We ran PBE+SOC on an atomically thin sheet of Ga2SeS (strained +1% along both in-plane axes) and found that its electron affinity χ is 4.11 eV. We ran PBE on a sheet of SnSSe and found that its electron affinity χ is 5.30 eV. We ran PBEsol on an atomically thin sheet of PtTe2 and found that its electron affinity χ is 4.06 eV. We ran PBEsol on an atomically thin sheet of WMoSe4 and found that its electron affinity χ is 3.70 eV. We ran PBE on an atomically thin sheet of Mo2Se3S (remark: doubtful) and found that its electron affinity χ is 4.08 eV. When an atomically thin sheet of Sn3SSe5 (strained +2% along both in-plane axes) is calculated with r2SCAN (remark: doubtful), the electron affinity χ is 5.29 eV. We ran PBEsol on a sheet of ZnSnCl6 (on the lattice of ZnGeCl6) and found that its electron affinity χ is 4.64 eV. When an atomically thin sheet of AlI3 is calculated with PBE, the electron affinity χ is 3.81 eV. When an atomically thin sheet of MnBiSbTe4 is calculated with rSCAN, the electron affinity χ is 4.06 eV. When a sheet of ZnO is calculated with HSE06@PBE, the electron affinity χ is 3.29 eV. When an atomically thin sheet of Mo2SeTe3 is calculated with HSE06 (remark: doubtful), the electron affinity χ is 3.40 eV. We ran HSE06 on an atomically thin sheet of ScGe2SbS5 (uniaxially strained by +1% along a shortest lattice vector) (remark: doubtful) and found that its electron affinity χ is 5.66 eV. We ran LDA on a sheet of HfS2 and found that its electron affinity χ is 5.55 eV. We ran PBEsol on an atomically thin sheet of MgO and found that its electron affinity χ is 1.97 eV. We ran PBEsol on an atomically thin sheet of Ga2TeSe (in-plane uniaxial ε = +1%, ⊥ shortest lattice translation) (remark: doubtful) and found that its electron affinity χ is 4.23 eV. When a sheet of Sc2SeTe2 is calculated with PBE (remark: doubtful), the electron affinity χ is 4.62 eV. We ran PBE on an atomically thin sheet of HfSn3S4Se4 (remark: doubtful) and found that its electron affinity χ is 5.75 eV. When an atomically thin sheet of SnS (strained +1.5% along both in-plane axes) is calculated with r2SCAN (remark: doubtful: it relaxed to a cell whose proportions differ from the given one's by over 8%), the electron affinity χ is 3.07 eV. We ran PBE+D3(BJ) on an atomically thin sheet of Sb2S3 and found that its electron affinity χ is 4.28 eV. When a sheet of ZnCl2 is calculated with r2SCAN+D3(BJ), the electron affinity χ is 2.80 eV. When a sheet of GaSe (-0.8% biaxial strain in its plane) is calculated with PBEsol, the electron affinity χ is 3.63 eV. We ran r2SCAN on an atomically thin sheet of HfSe2 and found that its electron affinity χ is 4.91 eV. When a sheet of Ge2PBr is calculated with HSE03, the electron affinity χ is 4.07 eV. We ran PBEsol on an atomically thin sheet of PbSe (in-plane uniaxial ε = +0.5%, ⊥ shortest lattice translation) and found that its electron affinity χ is 3.32 eV.